Computed values

a (111)-cut slab of cubic HfO2 (P-43m) with 8 cationic layers and vacuum on both sides (bare, held to its symmetry) was studied in r²SCAN+rVV10 (remark: not checked against measurements; keeps its phase only while its symmetry is held; the k-mesh can miss a band edge), where its ionization energy of the surface with the higher vacuum level equals 7.07 eV, its ionization energy of the surface with the lower vacuum level equals 7.03 eV, its electron affinity χ on the side with the higher vacuum level equals 2.73 eV, its EA (lower-vacuum-level face) equals 2.69 eV and its computed energy gap (counting any surface states) equals 4.3 eV. an unsupported 6-cation-layer (001) slab cleaved from ferroelectric o-Hf0.5Zr0.5O2 (Pca21) (polar axis c, Hf and Zr in alternate planes, 1×2 cell, with 1 × (OH⁻ added on the positive face and H⁺ added on the negative face) per 53 Å² cell) was studied in one-shot HSE06 on r²SCAN+rVV10 orbitals and geometries (remark: not checked against measurements; sensitive to the arrangement of H; the k-mesh can miss a band edge), where its ionization energy at the positive polar face equals 8.72 eV, its IE of the P⁻ face equals 7.69 eV, its depth of the conduction band minimum below the vacuum level of the positive polar face equals 3.53 eV, its P− surface electron affinity equals 2.49 eV and its computed energy gap (counting any surface states) equals 5.2 eV.